Simulation summary

* interface of hexagonal close-packed titanium (0001) with face-centered cubic copper (111), listed from the bottom up, matched at 3:4 surface cells, strained by up to 0.3%, each crystal's close-packed rows turned from the last one's by 30°: DFT (PBEsol) (remark: the same calculation in r2SCAN missed its lab check; an idealized interface) work of adhesion of Cu on Ti 3.66 J/m^2
* wurtzite Zn₀.₆₇Mg₀.₃₃O with 8.33% of the anions replaced by Se, stress-free, one quasi-random Zn32Mg16O44Se4 cell: r²SCAN+rVV10 average AIM (Bader) charge of Zn 1.22 e, average AIM (Bader) charge of Mg 1.74 e, average AIM (Bader) charge of Se -0.91 e, average AIM (Bader) charge of O -1.44 e
* gadolinium-doped zinc blende GaN, 41.7 at.% on the cation sublattice, stress-free, one quasi-random Ga28Gd20N48 cell: DFT-LDA (remark: the same calculation in HSE06 missed its lab check; 4f levels left out) calculated energy band gap (counting any defect levels) 1.5 eV
* wurtzite beryllium oxide, Si substituting for Be (Si_Be): r2SCAN meta-GGA nearest-neighbor Si-O distance (charge state +2) 1.63 Å, Si dopant offset from the lattice site at q = +2 0.02 Å, nearest-neighbor Si-O distance (charge state 0) 1.72 Å, Si dopant offset from the lattice site at q = 0 0.38 Å, nearest-neighbor Si-O distance (charge state -2) 1.84 Å, Si dopant offset from the lattice site at q = -2 0.52 Å
* IGZO (InGaZnO₄) in P2/m, gallium–oxygen divacancy (V_Ga–V_O), with its cations ordered, on the O site with 2 Ga + 2 Zn neighbours at a mean 1.99 Å, net spin 2 μB at charge +1 and 1 μB at charge 0: HISS (remark: one charge is never the lowest (negative U); such values missed their lab check) vertical emission energy for radiative electron capture at charge state +1 1.19 eV, vertical excitation energy from the defect level to the CBM, initial charge state 0 3.83 eV, vertical emission energy for recombination of a valence band hole with the defect in charge state 0 0.21 eV, vertical photoionization energy for hole emission from charge state +1 2.85 eV
* Sc(C₂H₅)Br₂* + H* -> ScBr₂* + C₂H₆* on Al/Sc-terminated Al₃Sc (111): r²SCAN+rVV10//rev-vdW-DF2 (remark: this method puts whole depositions too far uphill) reaction energy E_rxn, non-interacting separate adsorbates 0.06 eV
* GaAs (F-43m) with a substitutional magnesium concentration of 1.4×10²¹ cm⁻³ (6.25% of the gallium sublattice), periodic array of neutral dopants, at the undoped r2SCAN lattice, no spin-orbit coupling: LAK on r²SCAN geometries (remark: the same calculation in HSE06 missed its lab check) absorption-edge blueshift 0.662 eV, hole optical mass 0.491 m_e, unscreened plasma frequency 1.96 eV
* gas-phase dissociative ionization e⁻ + EtCHO → CH3CHCHO + H⁺ + 2 e⁻, parent molecule: propanal: B2GP-PLYP-D3(BJ)//ωB97X-D3(BJ) (remark: this method's mean absolute error is over its lab check's limit) E_th (thermochemical, 0 K) 17.34 eV
* one S atom on free-standing pristine hexagonal bilayer SiO2: HSE06-D3(BJ) on r²SCAN+rVV10 geometries (remark: r2SCAN+rVV10 missed the one such barrier measured; partly strain, at r2SCAN+rVV10's lattice constant) energy at the permeation saddle point (free-atom limit taken as zero) 0.58 eV
* beta-Ga₂O₃ (C2/m) containing 3.2×10²¹ aluminum atoms per cubic centimeter in place of 8.33% of its gallium atoms, periodic array of neutral dopants, site beside 6 O, at the undoped r2SCAN lattice, site symmetry m, no spin-orbit coupling: r2SCAN meta-GGA (remark: not checked against measurements) calculated E_g (undoped host) 2.965 eV
* polar orthorhombic (Pca21) ZrO2 with Al on 3.12% of the cation sites, Sc on 3.12% of the cation sites and compensating vacancies on 1.56% of the O sites, stress-free, one quasi-random Zr30AlScO63 cell, uniform polarization reversal with the polar and spacer layers swapping roles: HSE06 on r²SCAN+rVV10 geometries calculated energy band gap (at the transition state) 5.1 eV
* methylated a-SiO₂ (SiOCH model) with 2.8 Si-CH₃ and 1.4 OH per nm², reaction OH* + Si(nBu)(OH)3 → C4H11O3Si* + H2O (Si(nBu)(OH)3 = butyltrihydroxysilane), 1.45 nm² cell: ωB97M-V//r²SCAN+rVV10 (remark: r2SCAN+rVV10 missed its lab check on barriers; one patch of a glass that a learned potential made; the slab may have a lower form) E_TS − E_IS, with the adsorbed state as initial state (IS) 1.55 eV, ΔE‡ relative to the separated reactants 0.38 eV